Calculated properties

AlN(0001), with three F for every four top Al atoms, surface Al atom (bonded to 3 N, and to C of the adsorbate; 1.6 Å below the adsorbate-free surface's top heavy atom) beside reacted GaMe3 (split into C2H6Ga (on Al and F) and CH3 (on Al)), coverage 1.00 per nm² | PBEsol ΔSCF on r²SCAN+rVV10 geometries (remark: its lab check passed, but had no case like this; the slab has an unscreened polarization field; the slab's own field lowers the top's lines by roughly 0.55 eV against the substrate's; other products may be lower) | core-level Al 2p3/2 binding-energy shift (relative to the substrate's own line): -0.87 eV
Ge in Fd-3m, #227, ordered Al-for-Ge substitution (1 per 16 Ge sites), electrically neutral F-43m cell of Ge15Al, tensile test along [111], fully relaxed apart from the imposed strain | RPBE | true tensile stress (at 15% tensile strain): 10.8 GPa | true tensile stress (at 17.5% tensile strain): 11.3 GPa | true tensile stress (at 20% tensile strain): 11.0 GPa
W(110) surface reaction step WO2Cl2(s) + BH2(s) → WO2Cl(s) + BH2Cl(s), with (s) denoting an adsorbed surface species | non-spin-polarized r²SCAN+rVV10//rev-vdW-DF2 in VASP (remark: the same calculation in rev-vdW-DF2 missed its lab check; these minima needn't be the lowest) | forward barrier from the local minimum just before the transition state: 1.129 eV | reverse barrier from the local minimum just after the transition state: 0.051 eV
subsurface interstitial N under the Al/Rh-terminated RhAl(110) surface, 1.3 N atoms/nm², most stable site 2.15 to 4.3 Å deep | rev-vdW-DF2 | vibrational frequency of N in the fixed host (lowest of three modes): 388 cm⁻¹ | vibrational frequency of N in the fixed host (middle of three modes): 427 cm⁻¹ | vibrational frequency of N in the fixed host (highest of three modes): 780 cm⁻¹